Simulation summary

Cu4TiP2As2 (#123), neutral P vacancy (VP) (8-fold site), 36-atom simulation cell, with respect to the elemental phases by PET-OMat-S (machine-learned potential) => defect formation enthalpy ΔH_f 0.71 eV